Computed values

monoclinic aluminum orthoniobate / r2SCAN+rVV10 / mass density: 4.35 g cm⁻³ / energy relative to competing phases: 6 meV/atom / E_coh: 6.78 eV atom⁻¹